Computed values

1. C8H8O2S2 (space group #2): HSE06+D3 calculated E_g 2.1 eV
2. MgPb4S2Se3 (space group R3m): r²SCAN m_h* (harmonic average over directions) 0.831 m_0
3. ordered WTe0.75Se1.25 (space group #8): GGA-PBEsol m_h* (harmonic average over directions) 1.044 m_0
4. AgCu2GaTe4 (space group #121): WC (remark: doubtful: it includes the strain energy of another functional's geometry) enthalpy of formation -0.1 eV per atom
5. tetragonal cesium tin tribromide: revM11 strong-absorption onset (α = 10 μm⁻¹) 6.153 eV, spectral reflectance at 589 nm 8.262 %, optical constant n at 589 nm 1.807, imaginary part of the refractive index at 589 nm 0.000, optical constant n at 193 nm 2.425, imaginary part of the refractive index at 193 nm 0.338
6. Hg6TeS3Se2, two-dimensional structure, +2.4% equibiaxial in-plane strain: HSE06@PBE calculated E_g (direct) 1.058 eV
7. OI-hafnium dioxide: r²SCAN conduction-band effective mass 1.19 m_0
8. La6InSe8 (space group Fm-3m): PET-OMat-S (machine-learned potential) longitudinal sound velocity v_l (polycrystalline) 3.905 km s⁻¹, shear sound speed (polycrystalline) 2.081 km s⁻¹, θ_D from elastic constants 222.2 K
9. Ta2TiSiC4 (space group #156), +2% (10-10) biaxial strain: HSE cell volume per atom 13 A^3/atom
10. K4ZnAsP (space group R3m): PET-OMat-S (machine-learned potential) enthalpy of formation -0.4 eV per atom
11. In2Sn7 (space group #162): r²SCAN electronic density of states near the Fermi level (within about 0.2 eV) 0.421 states/eV per atom
12. BaGe3O4 (space group #190): GGA-PBEsol (remark: without LO-TO splitting) top zone-centre optical mode 650 cm-1
13. SrPdPt2O6 (space group Cmmm): GGA-PBEsol cell volume per atom 12 A^3/atom
14. AgFeP (space group P4/nmm), at 1.5 GPa: OFR2 electronic density of states near the Fermi level (within about 0.2 eV) 0.290 states/eV per atom
15. ordered InP0.4Sb0.6 (space group #71): GGA-PBEsol cell volume per atom 25 A^3/atom
16. Mg2Sc6O (space group Fm-3m): GGA-PBEsol electronic density of states near the Fermi level (within about 0.2 eV) 1.073 states/eV per atom
17. CsNa2AsSe4 (space group #121), in the unit cell of CsNa2SbSe4: r²SCAN Hill-averaged shear modulus G_H 8.17 GPa, isotropic Young's modulus in the Voigt–Reuss–Hill (VRH) scheme 20.86 GPa, single-crystal elastic constant C11 32.40 GPa, single-crystal elastic constant C12 12.56 GPa, single-crystal elastic constant C13 8.45 GPa
18. VTa2NiSi4 (space group #25), at a pressure of 3 GPa: r²SCAN electronic density of states near the Fermi level (within about 0.2 eV) 0.355 states/eV per atom
19. Y2ScInO6 (space group #148): r²SCAN cell volume per atom 14 A^3/atom
20. α-tungstic oxide (space group #130), uniaxial strain ∥ [100]: +2.4%: B3LYP calculated E_g (direct) 2.027 eV; vs measured: unstrained WO3 (P21/c): smallest direct gap 3.5 eV (direct optical gap, photoelectrochemical)
21. TaWCo4Al2 (space group P4/mmm): LDA magnetization M 0.4 μB per atom
22. CaAgS2 (space group #123): r2SCAN-L electronic density of states near the Fermi level (within about 0.2 eV) 0.364 states/eV per atom, avg. Fermi velocity v_F 5.970 10⁵ m/s
23. ordered Sc4BNSe1.5S0.5 (space group #12): PET-OMAD-S (machine-learned potential) lowest zone-centre optic mode frequency (negative when imaginary) 131.0 cm-1
24. Na2Li2ZrS2O2 (space group #12): MACE-MPA-0 (machine-learned potential) enthalpy of formation -1.8 eV per atom